crystal; symmetry; system; theory; result
Al3Mo2V2(0001) slab; R-3m; thickness t = 6.1 Å; PBEsol+SOC; density of states N(E) averaged over approximately EF ± 0.2 eV 0.968 states/eV per atom
C2NiSc(100) slab; P4/nmm; thickness t = 8.3 Å; SG4; density of states N(E) averaged over approximately EF ± 0.2 eV 0.484 states/eV per atom
AgTi2(101) slab; I4/mmm; thickness t = 8.4 Å; r2SCAN meta-GGA; density of states N(E) averaged over approximately EF ± 0.2 eV 1.023 states/eV per atom
Te6VZr2; C2/m; freestanding sheet, 1L; DFT-LDA; "density of states N(E) averaged over approximately EF ± 0.2 eV 0.661 states/eV per atom; spin polarization around the Fermi energy 72.23 %; largest single-site spin moment (m_max) 1.649 μ_B"